First-principles data

formula; system; theory; remark; result
Si(100)-(2×1), with one H on each dimer atom; "etch step H2O2(g) → H2O (near the surface, with no covalent bond to it) + O (on the site's own Si and its neighbour Si), with the surface's Si-Si parted (the first reaction of H2O2 near the Si-O back bond of (*O)(*Si)(*SiH)SiH; O inserted in one of its back bonds), 1.18 nm² cell"; r2SCAN+rVV10; -; "transition-state shift in the cell's outward dipole moment, referenced to the surface before the step -0.08 e Å; Hirshfeld charge at the saddle point on the Si atom taking part in the reaction 0.26 e; Δμ_⊥ per cell (initial surface → adsorbed products, outward positive) 0.07 e Å"
SiO2(101) surface in the α-cristobalite phase with a silanol number of 4.9 OH/nm² (single silanols); "etch step (*NH)(*O)2SiF + HF(g) + H2O(g) → (*NH)(*O)SiF2 + *OH + H2O(g) (HF breaking the Si-O back bond, with H2O as the proton's relay; NH in place of one of the site's O neighbours), 1.63 nm² surface cell"; r2SCAN+rVV10; -; Δμ_⊥ per cell (outward positive, post-step minus pre-step surface, any gas product gone) -0.06 e Å
hydroxylated MgO(111), with 13.1 bridging OH per nm²; etch step *Mg + *OH + HBr(g) → *Mg-Br + H2O(g) (HBr turning OH into H2O), 0.91 nm² cell; r2SCAN+rVV10; -; Δμ_⊥ per cell (outward positive, post-step minus pre-step surface, any gas product gone) -0.70 e Å
(OH + H)/Si0.5Ge0.5(100) (one Si–OH and one Ge–H per dimer, alternate sides of the row); etch step (*Ge)(*GeH)(*Si)Si(OH) + HF(g) → (*Ge)(*Si)SiF(OH) + *GeH2 (HF breaking the Si-Ge dimer bond), Si site with initial bond lengths Si–O 1.66 Å, Si–Si 2.36 Å, Si–Ge 2.40 and 2.46 Å, cleavage of the 2.46 Å bond, 1.22 nm² surface cell; r2SCAN+rVV10; one random arrangement of the alloy; "transition-state shift in the cell's outward dipole moment, referenced to the surface before the step -0.04 e Å; Hirshfeld charge at the saddle point on the Si atom taking part in the reaction 0.26 e; Hirshfeld charge at the saddle point on the Ge atom taking part in the reaction -0.01 e; Hirshfeld charge at the saddle point on the F atom taking part in the reaction -0.13 e; Hirshfeld charge at the saddle point on the H atom taking part in the reaction 0.08 e; Δμ_⊥ per cell (initial surface → adsorbed products, outward positive) -0.04 e Å"
clean AlN(0001)-2×2 with Al adatoms; "reaction Al(CH3)3(g) → Al(CH3)2* + CH3* (dissociative adsorption; Al(CH3)2 goes to the Al rest atom and CH3 to the Al adatom) at an adatom and the nearest rest atom (bare Al and bare Al), 1.00 nm² cell"; r2SCAN+rVV10; -; change in the cell's outward dipole (with the products adsorbed, from the surface before the step) -0.06 e Å
β-Si3N4(0001) with NH2 and NH coverages of 6.0 and 6.0 nm⁻²; "etch step (*N)2(*NH)Ge(NH2) + HCl(g) → (*N)2(*NH)GeCl + NH3(g) (HCl replacing NH2; Ge in place of the reacting Si atom), 1.50 nm² surface cell"; r2SCAN+rVV10; -; Δμ_⊥ per cell (outward positive, post-step minus pre-step surface, any gas product gone) -0.24 e Å
SiC (4H polytype, (0001) surface, one OH on every top Si); etch step (*C)3Si(OH) + HF(g) + H2O(g) → (*C)3SiF + H2O(g) + H2O(g) (HF replacing OH, with H2O as the proton's relay), 0.98 nm² surface cell; r2SCAN+rVV10; on the hexagonally stacked one of this polytype's two terraces; Δμ_⊥ per cell (outward positive, post-step minus pre-step surface, any gas product gone) -0.06 e Å
(100) germanium with a 2×1 dimer reconstruction and every dimer atom singly H-terminated; etch step (*Ge)2(*GeH)GeH + H2O(g) + H2O(g) → (*Ge)2GeH(OH) + *GeH2 + H2O(g) (H2O breaking the Ge-Ge dimer bond, with a second H2O as the proton's relay), 1.28 nm² surface cell; r2SCAN+rVV10; -; Δμ_⊥ per cell (outward positive, post-step minus pre-step surface, any gas product gone) 0.08 e Å
(110)-oriented Si surface capped with H atoms; neutral In atom on Si's site, 1.25 nm² supercell; r2SCAN+rVV10; -; "change in the cell's outward dipole (with In in the top atomic layer, from the slab with In in the sixth atomic layer) -0.25 e Å; change in the cell's outward dipole (with In in the second atomic layer, from the slab with In in the sixth atomic layer) -0.15 e Å; change in the cell's outward dipole (with In in the third atomic layer, from the slab with In in the sixth atomic layer) -0.13 e Å; change in the cell's outward dipole (with In in the fourth atomic layer, from the slab with In in the sixth atomic layer) -0.09 e Å; change in the cell's outward dipole (with In in the top atomic layer, without that site's H, from the slab with In in the sixth atomic layer) 0.03 e Å"